Computed values

formula, space group, functional, remark, magnetic moment [Bohr magnetons per atom]
Ba3CaOCl6, P63mc, r2SCAN+rVV10, -, 0.00
Ba3SrNb2O9, P-3m1, r2SCAN+rVV10, -, 0.00
lead(II) titanate, R3m, DFT (r2SCAN), -, 0.00
IrSbSe, Pca21, DFT (r2SCAN), -, 0.00
lanthanum yttrium sulfide, Pnma, DFT (r2SCAN), -, 0.00
K2Li2Be3F10, Fdd2, r2SCAN+rVV10, -, 0.00
KBaP, P-62m, r2SCAN+rVV10, -, 0.00
Cs2Mo3Te3, P-6m2, r2SCAN+rVV10, -, 0.00
HgIn, P4/mmm, DFT-PBE, -, 0.00
La3O4Br, R-3m, DFT (r2SCAN), -, 0.00
neodymium orthotantalate, Cmc21, DFT (r2SCAN), 4f moments left out, 0.00
Mg2PBr, P3m1, r2SCAN+rVV10, -, 0.00
Pt5SnP, P4/mmm, DFT (r2SCAN), -, 0.00
potassium chloropalladite, P4/mmm, DFT-PBE, -, 0.00
Sr2RhHg, Fm-3m, DFT-PBEsol, -, 0.00
BaNb2O5, Cmmm, DFT (r2SCAN), -, 0.00
K2Hg3Sb, P-6m2, DFT (r2SCAN), -, 0.00
RbSnCl3, P21/c, r2SCAN+rVV10, -, 0.00
CaAg2(CN)4, P2/m, DFT (r2SCAN), -, 0.00
LiHf2N3, Cmcm, DFT-PBE, -, 0.00
PdBe2B, P-3m1, DFT (r2SCAN), -, 0.00
Mo2Al, I4/mmm, DFT (r2SCAN), -, 0.00
La2SiI, R-3m, DFT (r2SCAN), -, 0.00
KNaNiO3, Cmcm, r2SCAN+U, -, 0.00
NbNi3, P63/mmc, DFT-PBEsol, -, 0.00
HgAs2Br4, P-1, r2SCAN+D4, -, 0.00
La2ZnGe6, Amm2, DFT (r2SCAN), -, 0.00
lithium tetrahydridoberyllate, Pmn21, DFT (r2SCAN), -, 0.00
Zn3WN4, I-42m, DFT (r2SCAN), -, 0.00
strontium nitride fluoride, R-3m, r2SCAN+rVV10, -, 0.00
Hf3Ti2Ga3H, P63/mcm, DFT (r2SCAN), -, 0.00
rock-salt strontium monosulfide, -, optB86b-vdW, -, 0.00